Simulation summary

Within ωB97M-V//ωB97X-D3(BJ), the gas-phase ligand exchange Co(tmeda)Cl2 + SiH2I2 → Co(tmeda)ClI + SiH2ClI (tmeda: tetramethylethylenediamine) (remark: not checked against measurements) is found to have an enthalpy of activation at 298 K relative to the separated reactants on the quartet path of 42.6 kJ mol⁻¹. the gas-phase protolysis SnCl4 + PH3 → Sn(PH2)Cl3 + HCl was studied in ωB97M-V//ωB97X-D3(BJ) (remark: this method missed its lab check on activation energies), where its enthalpy of the singlet transition state relative to the separated reactants at 298 K equals 121.3 kJ mol⁻¹. Within ωB97M-V//ωB97X-D3(BJ), the gas-phase protolysis Ru(dmpd)2 + CH3OH → Ru(CH3O)(dmpd) + Hdmpd (Hdmpd: 2,4-dimethyl-1,3-pentadiene, dmpd: 2,4-dimethylpentadienyl) (remark: this method missed its lab check on activation energies; the saddle lies below the separated products) is found to have an enthalpy of the singlet transition state relative to the separated reactants at 298 K of 69.8 kJ mol⁻¹. Co(acac)2 + SiH2Cl2 → Co(SiHCl2)(acac) + Hacac (gas-phase silylation) (Hacac: acetylacetone (enol), acac: acetylacetonate) was studied in PW6B95-D3(BJ)//ωB97X-D3(BJ) (remark: not checked against measurements; the saddle lies below the separated products), where its enthalpy of activation at 298 K relative to the separated reactants on the quartet path equals 140.8 kJ mol⁻¹.